nitrogen substituting for oxygen in amorphous indium gallium zinc oxide (In:Ga:Zn = 1:2:1), O site originally coordinated by Ga (1.86 Å) and two In (2.06 and 2.16 Å) | HSE06 (relaxed in HSE06) (remark: a learned potential made the glass; not checked against measurements, and a related check on crystals missed; the RPA puts such levels lower in energy; one site in one model; may include the glass's own relaxation) | (1-/1+) thermodynamic transition level below the conduction band edge: 0.95 eV
interstitial hydrogen in amorphous indium zinc oxide (In:Zn = 1:1), 162-atom supercell, sample 7 | DD-PBE0 (remark: a learned potential made the glass; not checked against measurements) | (+1/-1) transition level below the conduction band minimum (most stable site for each charge state, hydride only for charge -1): -0.85 eV | energy of the conduction band minimum relative to the (+1/-1) transition level, between each charge state's most favourable site: -0.65 eV
N on O's site in amorphous InGaZnO4, at an O site originally bonded to Ga at 1.89 Å, Zn at 2.02 Å, In at 2.18 Å | HISS (remark: a learned potential made the glass; not checked against measurements, and a related check on crystals missed; a single hole may be bound too weakly; one site in one model) | (0/1+) thermodynamic transition level below the conduction band edge: 1.90 eV | (1-/0) thermodynamic transition level below the conduction band edge: 1.14 eV | (0/1+) thermodynamic transition level above the valence band edge: 1.50 eV | (1-/0) thermodynamic transition level above the valence band edge: 2.25 eV
interstitial oxygen in amorphous indium gallium oxide (In:Ga = 2:1), site hosting a peroxide anion at net defect charge 0, cation–O distances 1.98 Å (Ga) and 2.26 Å (In) for one atom, 2.22 and 2.24 Å (both In) for the other | HISS (remark: a learned potential made the glass; not checked against measurements, and a related check on crystals missed; a single hole may be bound too weakly; one site in one model) | (1-/0) thermodynamic transition level below the conduction band edge: 0.75 eV | (2-/1-) thermodynamic transition level below the conduction band edge: 1.71 eV | (1-/0) thermodynamic transition level above the valence band edge: 2.62 eV | (2-/1-) thermodynamic transition level above the valence band edge: 1.66 eV
substitutional F on the O site in amorphous In-Ga-O (In:Ga = 1:1), at an O site with original bond lengths of 1.84 and 1.86 Å (Ga–O) and 2.08 Å (In–O) | HSE06 (relaxed in HSE06) (remark: a learned potential made the glass; not checked against measurements; one site in one model; includes a lasting rearrangement of the glass) | (1-/1+) thermodynamic transition level below the conduction band edge: -1.23 eV
amorphous indium gallium zinc oxide (In:Ga:Zn = 2:1:3 in atomic ratio) with interstitial oxygen, at a site where it rests at charge 0 as a peroxide ion, with O bonded to Zn at 1.90 Å, Zn at 2.05 Å, and O bonded to Zn at 2.08 Å, Zn at 2.12 Å, In at 2.14 Å | DD-PBE0 (remark: a learned potential made the glass; not checked against measurements, and a related check on crystals missed; one site in one model) | (2-/0) thermodynamic transition level below the conduction band edge: 1.33 eV | (2-/0) thermodynamic transition level above the valence band edge: 1.73 eV
oxygen vacancy in amorphous Ga–Zn–O (Ga:Zn = 2:1), 168-atom supercell, sample 1 | DD-PBE0 (remark: a learned potential made the glass; not checked against measurements) | energy of the conduction band minimum relative to the (+2/0) transition level, between each charge state's most favourable site: 0.69 eV
amorphous indium gallium zinc oxide (In:Ga:Zn = 2:1:1 in atomic ratio) with interstitial oxygen, site hosting a peroxide anion at net defect charge 0, cation–O distances 2.09 Å (Ga) and 2.29 Å (In) for one atom, 2.18 and 2.19 Å (both In) for the other | HSE06 (remark: a learned potential made the glass; not checked against measurements, and a related check on crystals missed; a single hole may be bound too weakly; one site in one model) | (1-/0) thermodynamic transition level below the conduction band edge: 0.51 eV | (2-/1-) thermodynamic transition level below the conduction band edge: 1.07 eV | (1-/0) thermodynamic transition level above the valence band edge: 1.83 eV | (2-/1-) thermodynamic transition level above the valence band edge: 1.27 eV
substitutional N on the O site in amorphous In-Zn-O (In:Zn = 2:1), O site originally coordinated by four In atoms at 2.13, 2.17, 2.18 and 2.24 Å | DD-PBE0 (remark: a learned potential made the glass; not checked against measurements, and a related check on crystals missed; one site in one model) | (1-/1+) thermodynamic transition level below the conduction band edge: 0.42 eV | (1-/1+) thermodynamic transition level above the valence band edge: 2.04 eV
nitrogen substituting for oxygen in amorphous indium gallium zinc oxide (In:Ga:Zn = 2:1:2), O site, originally CN = 4 with r(Zn–O) = 2.03, 2.08 Å and r(In–O) = 2.11, 2.25 Å | HSE06 (remark: a learned potential made the glass; not checked against measurements, and a related check on crystals missed; the RPA puts such levels lower in energy; one site in one model) | (1-/1+) thermodynamic transition level below the conduction band edge: 0.69 eV
substitutional F on the O site in amorphous Ga-Zn-O (Ga:Zn = 1:5), original O-site coordination: 1 Ga + 3 Zn at 1.82, 1.94, 2.07 and 2.11 Å, respectively | HSE06 (relaxed in HSE06) (remark: a learned potential made the glass; not checked against measurements; one site in one model; the ion has left its site, so it's more like an interstitial near a neutral vacancy) | (1-/1+) thermodynamic transition level below the conduction band edge: -0.54 eV
F on O's site in amorphous In-Ga-Zn oxide (In:Ga:Zn = 3:2:1), at an O site originally bonded to Ga at 1.82 Å, Zn at 1.88 Å, In at 2.14 Å | HSE06 (relaxed in HSE06) (remark: a learned potential made the glass; not checked against measurements; one site in one model) | (1-/1+) thermodynamic transition level below the conduction band edge: -0.82 eV